Ge11Si5 (P3m1)
functional: PET-MAD-S 1.6 (machine-learned potential)
volume: 22 Å³ per atom

rocksalt strontium oxide (Fm-3m), under uniaxial strain of +1.5% in the [001] direction
functional: r2SCAN
strain energy per atom: 1.779 meV atom⁻¹
uniaxial stress (+ tensile, − compressive): 2.264 GPa